Computed values

F on O's site in amorphous InGaZnO4 of low density (5.24 g/cm³), at an O site originally bonded to Ga at 1.86 Å, Ga at 1.90 Å, Zn at 2.03 Å, Zn at 2.27 Å
functional: DD-PBE0
remark: a learned potential made the glass; not checked against measurements; one site in one model; the ion has left its site, so it's more like an interstitial near a neutral vacancy
transition level (+/−) below E$_c$: 0.10 eV